First-principles data

According to r2SCAN, the (010) surface of ScO2 in C2/m (5.0 Å film) has a surface energy of 1.64 J/m².